DFT results

DFT-HSE06 predicts that monoclinic ordered Mg0.4Cd0.1Hg0.5Te (C2) has a mass density of 5.957 g/cm^3, an average distance from each atom to its closest neighbor of 2.815 Å, a cell length a of 6.542 Å, a unit-cell parameter b of 32.43 Å, a lattice parameter c of 6.541 Å and a conventional-cell β of 90.00 °.

r2SCAN+SOC predicts that the neutral point defect Va_Pd (4-fold site) in trigonal Pd6Ge2S (P31m) (vs. pure elements, 27 atoms/cell) has a formation enthalpy of 0.69 eV.

DFT-r2SCAN gives triclinic CoSi31 (P1) (dopants on mutually distant sites) (remark: doubtful: a label or description may not fit the structure that was computed) an energy of the pair relative to the two isolated defects of 0.236 eV.

r2SCAN+SOC gives the (001) surface of Ir2Si (Pnma) (3.8 Å film) a N(E) within ~0.2 eV of E_F of 0.987 states/eV per atom.

vdW-DF-cx predicts that monoclinic La2H4BrCl (P2/m) (remark: doubtful: it includes the strain energy of another functional's geometry) has an E_mix (ref. LaH2Br and LaH2Cl, both R-3m) of 0.843 meV/atom.

DFT-PBEsol predicts that the neutral point defect Pd_Bi in monoclinic BiAg2Pd5 (C2/m) (periodic cell with 32 atoms) has a N(E) within ~0.4 eV of E_F of 0.716 states/eV per atom.

PET-MAD-S 1.6 (machine-learned potential) gives Cs2Rb2ZnBi2 (R-3m) a V/N of 53.6 A^3/atom.

PBEsol+SOC gives hexagonal Fe6BGe2 (P-62m) a magnetization M of 1.39 μ_B/atom.

MACE-MPA-0 (machine-learned potential) predicts that monoclinic In11CdSc2Y2 (Cm) (close dopant pair) has an energy of the pair relative to the two isolated defects of -0.024 eV.

MACE-MPA-0 (machine-learned potential) gives Rb2VSe5 (C2) (remark: not the ground state) a V/N of 33.7 A^3/atom.

LAK predicts that a (11-20)-oriented surface of trigonal ordered Ga0.25Al0.75As0.5Sb0.5 (P3m1) (10.4 Å slab) (remark: doubtful: it includes the strain energy of another functional's geometry) has a surface energy per unit area of 0.56 J/m^2.

DFT-r2SCAN gives hexagonal InTi4SbN2 (P-6m2) a cell length a of 3.185 Å and a lattice parameter c of 13.23 Å.

DFT-PBEsol predicts that trigonal CoRu5Mo (P3m1) has an incompressibility of 315 GPa.

DFT (LDA) predicts that tetragonal ordered Mg0.8Zn0.2In (P4/mmm) (remark: doubtful) has a N(E) within ~0.2 eV of E_F of 0.365 states/eV per atom.

rev-vdW-DF2 predicts that In4Sb4Se3S (Cm) has an E_f of -0.30 eV per atom.

optB86b-vdW gives the point defect Sn_Al in cubic AlCo2Ta (Fm-3m) (1-in-8 replacement) a N(E) within ~0.4 eV of E_F of 0.632 states/eV per atom, a DOS spin polarization near E_F of -18.06 %, a total spin magnetic moment of the cell of 15.15 μ_B and a largest single-site spin moment (m_max) of 0.939 μ_B.